Simulation summary

According to PBEsol0, a Hg dopant on a Cd site (site 5 of 5) in Cd5Zn3S6Te2 (R3m, No. 160) (1 of 15 replaced) has a calculated largest gap near EF of 0.859 eV and a calculated energy gap between occupied and unoccupied states of 0.859 eV.

At the DFT-HSE06 level, a Cr dopant on a vanadium site in AlB2-type vanadium diboride (P6/mmm, No. 191) (1 of 8 replaced) shows a substitution energy of 2.56 eV.

According to HSEsol, Ca4AuSnN2(010) surface (Amm2, No. 38) (3.5 Å thick film) (remark: doubtful: the cells may differ in a second way, such as a distortion that only some of them made, so their differences needn't come from the stated change) has a work function of 2.78 eV.

According to BEEF-vdW, the (110) surface of La2AuGe (P4/mmm) (5.1 Å film) (remark: doubtful: it includes the strain energy of another functional's geometry) has a surface energy of 0.76 J/m2.

At the N12 level, a neutral Pt self-interstitial in RaPtBiO6 (P312, No. 149) (cell size N_atoms = 27) shows a near-Fermi-level density of states (DOS, window half-width ≈ 0.4 eV) of 0.624 states/eV per atom.

According to r²SCAN+rVV10, CaNiAsN(100) surface (P4/nmm, No. 129) (5.5 Å thick film) has a near-Fermi-level density of states (DOS, window half-width ≈ 0.2 eV) of 0.357 states/eV per atom.

According to DFT-HSE06, Mg2CoRhSi (Pmc21, No. 26) has a near-Fermi-level density of states (DOS, window half-width ≈ 0.4 eV) of 0.326 states/eV per atom.

According to DFT-HSE06, Sn2Si7C (R3m, No. 160) has a near-Fermi-level density of states (DOS, window half-width ≈ 0.4 eV) of 0.067 states/eV per atom.

According to DFT-HSE06, Ba2Ga2O5 (C2/m) has a D_calc of 6.077 g/cm3, an average nearest-neighbor distance of 2.039 Å, an a-axis length of 10.83 Å, a unit-cell parameter b of 4.044 Å, a c lattice constant of 6.336 Å and a conventional-cell β of 103.2 deg.

At the HSE12 level, a (11-20)-oriented film of Rb2YScS4 (≈8 Å thick, Rb → K substitution at the outermost Rb sites) shows a calculated band gap of 3.65 eV.

According to AM05, BaCuBiSe3(010) surface (P21/m, No. 11) (4.2 Å thick film) (remark: doubtful: it includes the strain energy of another functional's geometry) has a surface energy of 0.42 J/m2.

At the DFT-r2SCAN level, a neutral Ni vacancy (site 1 of 4) in MnFePd2Ni4 (Pmm2) (32-atom cell) shows an avg. 1NN radial relaxation around the defect (+ outward, − inward) of -0.016 Å and a maximum change in position of a host atom of 0.120 Å.

According to DFT-HSE06, the (11-20) surface of BaMgPdAl (R3m) (11.2 Å film) (remark: doubtful: it includes the strain energy of another functional's geometry) has a surface energy of 0.71 J/m2.

At the optB88-vdW level, AuGaS2(11-20) surface (R-3m, No. 166) (3.6 Å thick film) shows a calculated lowest direct bandgap of 2.457 eV.

At the DFT-r2SCAN level, neutral antisite Zn on the Si sublattice in Zn2SnSiN4 (I-4, No. 82) (40-atom cell, chemical potentials of the pure elements) shows a ΔEf of 6.35 eV.

According to DFT-r2SCAN, a F dopant on a C site (site 3 of 3) in Ta4Cr3C7 (R3, No. 146) (7.14% F doping) has an a-axis length of 8.197 Å, a c lattice constant of 7.610 Å, an average bond length at the dopant site (6 nearest neighbors) of 2.380 Å and a volume change per atom of 0.910 %.